Computed values

crystal, system, theory, electric quadrupole interaction constant eQV_zz/h of O-17 [MHz], atomic spin population (Voronoi partitioning) [electrons]
monoclinic hafnia, "tantalum-sulfur pair (Ta_Hf–S_O), charge -1, spin 1, on the O site with 3 Hf at a mean 2.08 Å, about C1 symmetry, nucleus: O with 3 Hf at 2.13 to 2.18 Å and 1 Ta at 2.19 Å, 2.19 Å from the atom with the most spin", r2SCAN on HSE06 geometries, 0.60, 0.081